Calculated properties

When Hf1 O8 Si2 Sn1 (I-4m2) is calculated with r²SCAN, the hole mass (harmonic mean over directions) is 2.342 m_e. We ran PBEsol+D3(BJ) on Al3 As2 Sb1 (P3m1) (+1.5% (10-10) biaxial strain, out-of-plane dimension fixed) and found that its hole mass (harmonic mean over directions) is 0.204 m_e. We ran GGA-PBE on Ge2 O8 Ti1 Zr1 (P2) (-0.75% (001) biaxial strain) (remark: doubtful) and found that its hole mass (harmonic mean over directions) is 3.583 m_e. When O3 Pb2 S1 Sr2 (Fmm2) is calculated with GGA-PBEsol, the hole mass (harmonic mean over directions) is 0.249 m_e.